Simulation summary

formula  space group  theory  result
O6 Si1 Sr2 Ti1  Fm3̄m, cubic  r²SCAN  formation energy from the elements -3.28 eV per atom
SrS2  I4/mcm  r2SCAN+U, at the ground state's structure  estimated depth of the Eu²⁺ 5d level below the conduction band minimum 0.22 eV
CsCuSc2O4  P-6m2  r2SCAN+rVV10  formation energy from the elements -2.75 eV per atom
(1 1 0) Rh1 Te1 Y1 surface  F4̄3m, cubic  r2SCAN+rVV10  γ_surf 1.20 J/m2